Computed values

Task: estimate the DFT (r2SCAN) result for an In atom (bonded to 6 O; 3.97 Å from the defect) at an O vacancy holding one H (charge -1; as H on metal; the missing O was bonded to 1 In, 1 Ga and 1 Zn; nearest metals In at 1.9 Å, Ga at 2.0 Å, Zn at 2.4 Å, In at 2.5 Å and Ga at 3.0 Å) in a-In–Ga–Zn–O with cation ratio In:Ga:Zn = 3:2:1 (remark: such values missed their lab check, which had only other elements; a learned potential made the glass; it may ionize in a larger cell; metals trap two of the electrons, and in HSE06 such forms are almost never as stable as charge +1; includes a lasting rearrangement of the glass; the sign means little, as η is near 1).
Answer: ¹¹⁵In C_Q -210 MHz and electric field gradient asymmetry parameter 0.99

Task: estimate the r2SCAN with semicore states result for an In atom (bonded to 5 O at 2.11 to 2.18 Å) in a-In–Ga–Zn–O with cation ratio In:Ga:Zn = 3:1:1 (defect-free, quenched sample 8) (remark: such values missed their lab check, which had only other elements; a learned potential made the glass).
Answer: ¹¹⁵In C_Q 252 MHz

Q: What does LAK on r2SCAN geometries give for an In atom (bonded to 5 O; 2.31 Å from the defect) at an O vacancy (charge +2; the missing O was bonded to 2 In and 1 Ga; nearest metals In at 2.3 Å, Ga at 2.7 Å, In at 2.8 Å, Ga at 3.1 Å and Ga at 3.3 Å) in a-In–Ga–Zn–O with cation ratio In:Ga:Zn = 1:4:1 (remark: such values missed their lab check, which had only other elements; a learned potential made the glass)?
A: The ¹¹⁵In C_Q is -244 MHz.

Task: estimate the HSE06 on r2SCAN geometries result for an In atom (bonded to 5 O; 3.28 Å from the defect) at two interstitial H from a split H2 (charge 0; as one H on metal and a hydroxyl; the metals nearest to either H are In at 1.7 Å, In at 2.7 Å, In at 2.8 Å, In at 2.9 Å and In at 3.2 Å) in glassy In2O3 (remark: such values missed their lab check, which had only other elements; a learned potential made the glass; includes a lasting rearrangement of the glass).
Answer: ¹¹⁵In C_Q 151 MHz

Q: What does LAK on r2SCAN geometries give for an In atom (bonded to 5 O at 2.04 to 2.22 Å) in amorphous In-Zn mixed oxide with a molar In-to-Zn ratio of 5:1 (defect-free, quenched sample 3) (remark: such values missed their lab check, which had only other elements; a learned potential made the glass)?
A: The ¹¹⁵In C_Q is 238 MHz.

Q: What does LAK on r2SCAN geometries give for an In atom (bonded to 6 O; 3.79 Å from the defect) at an O vacancy holding one H (charge +1; as H on metal; the missing O was bonded to 4 In; nearest metals In at 1.9 Å, In at 2.1 Å, In at 2.4 Å, In at 2.6 Å and In at 3.3 Å) in amorphous In-Zn mixed oxide with a molar In-to-Zn ratio of 2:1 (remark: such values missed their lab check, which had only other elements; a learned potential made the glass)?
A: The ¹¹⁵In C_Q is 203 MHz.

Task: estimate the LAK on r2SCAN geometries result for an In atom (bonded to 5 O; 3.73 Å from the defect) at an O vacancy with one H 3.1 Å away (charge -1; as H on metal; the missing O was bonded to 4 In; the metals nearest to the vacant site are In at 1.7 Å, In at 1.9 Å, In at 2.2 Å, In at 3.1 Å and In at 3.7 Å) in a-In–Ga–Zn–O with cation ratio In:Ga:Zn = 10:1:1 (remark: such values missed their lab check, which had only other elements; a learned potential made the glass; it may ionize in a larger cell; metals trap two of the electrons, and in HSE06 such forms are almost never as stable as charge +1).
Answer: ¹¹⁵In C_Q -98 MHz

Task: estimate the HSE06 on r2SCAN geometries result for an In atom (bonded to 6 O; 2.21 Å from the defect) at an O vacancy with one H 4.0 Å away (charge +1; as H on metal; the missing O was bonded to 1 In and 2 Zn; the metals nearest to the vacant site are Zn at 1.8 Å, In at 2.2 Å, Zn at 2.3 Å, In at 2.8 Å and Ga at 3.1 Å) in amorphous InGaZnO4 (cooled at 270 K/ps) (remark: such values missed their lab check, which had only other elements; a learned potential made the glass; includes a lasting rearrangement of the glass; the sign means little, as η is near 1).
Answer: ¹¹⁵In C_Q -222 MHz

Task: estimate the HSE06 on r2SCAN geometries result for an In atom (bonded to 5 O and 1 H; to 6 O without the defect; 2.28 Å from the defect) at interstitial H (charge -1; as H on metal; nearest metals Zn at 1.8 Å, In at 1.9 Å, In at 2.3 Å, Zn at 2.8 Å and Zn at 3.2 Å) in amorphous In-Zn mixed oxide with a molar In-to-Zn ratio of 1:2 (remark: such values missed their lab check, which had only other elements; a learned potential made the glass; usually not the lowest form at this charge; includes a lasting rearrangement of the glass).
Answer: ¹¹⁵In C_Q 329 MHz

Task: estimate the HSE06 on r2SCAN geometries result for an In atom (bonded to 5 O; 2.89 Å from the defect) at interstitial H (charge -1; as H on metal; nearest metals In at 1.8 Å, In at 1.9 Å, In at 2.9 Å, In at 3.0 Å and Ga at 3.7 Å) in amorphous In-Ga mixed oxide with a molar In-to-Ga ratio of 2:1 (remark: such values missed their lab check, which had only other elements; a learned potential made the glass; usually not the lowest form at this charge; the sign means little, as η is near 1).
Answer: ¹¹⁵In C_Q -354 MHz

Q: What does LAK on r2SCAN geometries give for an In atom (bonded to 5 O; to 4 O without the defect; 2.76 Å from the defect) at interstitial H (charge -1; as a hydroxyl; nearest metals Zn at 2.3 Å, Zn at 2.5 Å, In at 2.8 Å, Zn at 3.3 Å and In at 3.3 Å) in amorphous In-Zn mixed oxide with a molar In-to-Zn ratio of 1:1 (remark: such values missed their lab check, which had only other elements; a learned potential made the glass; it may ionize in a larger cell; metals trap two of the electrons, and in HSE06 such forms are almost never as stable as charge +1)?
A: The ¹¹⁵In C_Q is 218 MHz.

Q: What does r2SCAN with semicore states give for an In atom (bonded to 4 O at 2.01 to 2.10 Å) in a-In–Ga–Zn–O with cation ratio In:Ga:Zn = 4:1:1 (defect-free, quenched sample 7) (remark: such values missed their lab check, which had only other elements; a learned potential made the glass)?
A: The ¹¹⁵In C_Q is 218 MHz.

Task: estimate the HSE06 on r2SCAN geometries result for an In atom (with a share of the trapped electrons; neighbours O at 2.12, 2.16 and 2.18 Å; H at 2.01 Å; nearest metal Zn at 2.68 Å; 1.53 Å from the defect) at an O vacancy holding one H (charge -1; as H on metal; the missing O was bonded to 1 In and 3 Zn; nearest metals In at 1.5 Å, Zn at 1.8 Å, Zn at 1.9 Å, Zn at 2.2 Å and In at 3.3 Å) in amorphous In-Zn oxide (In:Zn = 1:3) (remark: such values missed their lab check, which had only other elements; a learned potential made the glass; it may ionize in a larger cell; metals trap two of the electrons, and in HSE06 such forms are almost never as stable as charge +1).
Answer: ¹¹⁵In C_Q 83 MHz and electric field gradient asymmetry parameter 0.40

Q: What does DFT (r2SCAN) give for an In atom (neighbours O at 2.09, 2.12, 2.19 and 2.21 Å; H at 1.86 Å; nearest metal In at 3.33 Å; 1.86 Å from the defect) at an O vacancy holding one H (charge -1; as H on metal; the missing O was bonded to 4 In; nearest metals In at 2.0 Å, In at 2.1 Å, In at 2.3 Å, In at 2.4 Å and In at 3.8 Å) in amorphous In-Ga oxide (In:Ga = 1:1) (remark: such values missed their lab check, which had only other elements; a learned potential made the glass; it may ionize in a larger cell; metals trap two of the electrons, and in HSE06 such forms are almost never as stable as charge +1)?
A: The ¹¹⁵In C_Q is 183 MHz and the electric field gradient asymmetry parameter is 0.38.

Q: What does LAK on r2SCAN geometries give for an In atom (bonded to 6 O at 2.08 to 2.48 Å) in amorphous In-Ga mixed oxide with a molar In-to-Ga ratio of 3:1 (defect-free, quenched sample 7) (remark: such values missed their lab check, which had only other elements; a learned potential made the glass)?
A: The ¹¹⁵In C_Q is 264 MHz.

Task: estimate the HSE06 on r2SCAN geometries result for an In atom (with a share of the trapped electrons; neighbours O at 2.07, 2.12, 2.17, 2.22 and 2.46 Å; nearest metal In at 2.82 Å; 2.6 Å from the defect) at an O vacancy (charge 0; the missing O was bonded to 2 In, 1 Ga and 1 Zn; nearest metals Ga at 2.2 Å, Zn at 2.2 Å, In at 2.3 Å, In at 2.6 Å and In at 3.0 Å) in a-In–Ga–Zn–O with cation ratio In:Ga:Zn = 2:1:1 (remark: such values missed their lab check, which had only other elements; a learned potential made the glass; includes a lasting rearrangement of the glass).
Answer: ¹¹⁵In C_Q 289 MHz and electric field gradient asymmetry parameter 0.81

Task: estimate the r2SCAN with semicore states result for an In atom (bonded to 5 O at 2.08 to 2.32 Å) (the lower in coupling of 2 such) in a-In–Ga–Zn–O with cation ratio In:Ga:Zn = 5:1:3 (defect-free, quenched sample 6) (remark: such values missed their lab check, which had only other elements; a learned potential made the glass).
Answer: ¹¹⁵In C_Q 257 MHz

Q: What does r2SCAN with semicore states give for an In atom (bonded to 6 O at 2.15 to 2.28 Å) in amorphous In-Ga oxide (In:Ga = 1:2) (defect-free, quenched sample 4) (remark: such values missed their lab check, which had only other elements; a learned potential made the glass)?
A: The ¹¹⁵In C_Q is -116 MHz.

Task: estimate the DFT (r2SCAN) result for an In atom (bonded to 5 O; 3.96 Å from the defect) at an O vacancy with one H 3.9 Å away (charge -1; as H on metal; the missing O was bonded to 2 Ga and 1 Zn; the metals nearest to the vacant site are Ga at 1.3 Å, Ga at 2.1 Å, In at 2.1 Å, Ga at 3.3 Å and Ga at 3.4 Å) in a-In–Ga–Zn–O with cation ratio In:Ga:Zn = 1:2:1 (remark: such values missed their lab check, which had only other elements; a learned potential made the glass; metals trap two of the electrons, and in HSE06 such forms are almost never as stable as charge +1).
Answer: ¹¹⁵In C_Q 293 MHz and electric field gradient asymmetry parameter 0.16

Task: estimate the DFT (r2SCAN) result for an In atom (bonded to 6 O; 2.77 Å from the defect) at interstitial H (charge +1; as a hydroxyl; nearest metals Zn at 2.5 Å, In at 2.7 Å, Zn at 2.7 Å, In at 2.8 Å and Ga at 3.1 Å) in a-In–Ga–Zn–O with cation ratio In:Ga:Zn = 2:3:1 (remark: such values missed their lab check, which had only other elements; a learned potential made the glass; includes a lasting rearrangement of the glass).
Answer: ¹¹⁵In C_Q 189 MHz and electric field gradient asymmetry parameter 0.75